Computed values

Within PBE, B-type CoSi2/Si (1/3 Sb in plane 2, doping 3 × 10²⁰ cm⁻³) is found to have an electron barrier height of 0.0126 eV, an interfacial work of separation of 2.60 J/m2, a depth of the Fermi level EF inside the slab's energy bands of 0.00 eV and a log10 of the p-type contact resistance-area product of -8.42 Ω cm².
the NiSi2–silicon junction (A orientation, doping density 3 × 10²⁰ per cm³) was studied in PBE, where its electron barrier height equals 0.315 eV, its interfacial work of separation equals 2.25 J/m2, its depth of the Fermi level EF inside the slab's energy bands equals 0.00 eV and its log10 of the p-type contact resistance-area product equals -8.89 Ω cm².